First-principles data

According to r2SCAN+D3(BJ), CS$_{14}$ (R$\bar{3}$m) has a m$_{h}$* (harmonic average over directions) of 2.557 mₑ.

According to DFT (PBEsol), Cs2Rb2KCuSb2 (R-3m) (+2% biaxial strain in the (10-10) plane, other dimensions held) (remark: doubtful) has a m$_{h}$* (harmonic average over directions) of 1.427 mₑ.

According to DFT (PBEsol), Ba4AgAuO6 (Cmcm) (at 20 GPa) has a m$_{h}$* (harmonic average over directions) of 0.545 mₑ.

At the GLLB-SC level, Al₄ZrGeS₁₀ (Amm2) (under biaxial strain of +0.5% in the (100) plane) shows a m$_{h}$* (harmonic average over directions) of 0.585 mₑ.